First-principles data

At the RPBE//rev-vdW-DF2 level, CHNH on the Al/Sc-terminated (111) surface of Al3Sc (remark: the same calculation in rev-vdW-DF2 missed its lab check) shows an energy of formation from CH4(g), NH3(g) and H2(g) of 1.65 eV. According to rev-vdW-DF2, B2 adsorbed on Si-terminated CoSi2(111) (remark: this method missed its lab check) has a formation energy (reference species: BH3(g), H2(g)) of -1.19 eV. At the optB88-vdW//rev-vdW-DF2 level, Ru(C2H5)Cl(CO)3 adsorbed on the Ru(0001) surface (remark: the same calculation in rev-vdW-DF2 missed its lab check; a ligand is bound by another atom than usual) shows a ΔEf (vs. Ru(s), CH4(g), H2O(g), HCl(g), H2(g)) of 3.20 eV. At the HSE06 (relaxed in HSE06) level, interstitial Cl in amorphous In-Ga oxide (In:Ga = 1:1) (at a site where it rests at charge -1 as a chloride ion, with Cl bonded to In at 2.47 Å, In at 2.80 Å, Fermi level at the conduction band minimum, against ½Cl2) (remark: a learned potential made the glass; not checked against measurements; one site in one model; includes a lasting rearrangement of the glass) shows a charged-state formation energy (q = -1) of -0.14 eV. According to HISS, N_O in amorphous In-Ga-Zn-O (In:Ga:Zn = 1:1:4) (oxygen position formerly bound to gallium (1.82 Å) and zinc (1.90, 1.94 Å), electron chemical potential at the CBM, atomic references ½N2 and ½O2) (remark: a learned potential made the glass; not checked against measurements, and a related check on crystals missed; a single hole may be bound too weakly; one site in one model) has a charged-state formation energy (q = 0) of 4.56 eV. According to DD-PBE0, the O-site N dopant in low-density a-InGaZnO4 (5.53 g/cc) (in place of O that had bonds to Zn (1.82 Å), Ga (1.90 Å) and In (2.21 and 2.49 Å), n-type limit (EF at CBM), ½N2 and ½O2 reservoirs) (remark: a learned potential made the glass; not checked against measurements, and a related check on crystals missed; one site in one model) has a charged-state formation energy (q = +1) of 7.09 eV and a charged-state formation energy (q = -1) of 3.07 eV. According to rev-vdW-DF2, Mo(N(CH3)2)3 adsorbed on Mo(110) (remark: this method missed its lab check) has a formation energy relative to Mo(s), CH4(g), NH3(g) and H2(g) of 3.10 eV. At the RPBE//rev-vdW-DF2 level, cyclo[CCCHCHCH] adsorbed on Mo/Si-terminated tetragonal MoSi2(110) (remark: the same calculation in rev-vdW-DF2 missed its lab check) shows a formation energy (reference species: CH4(g), H2(g)) of 6.39 eV.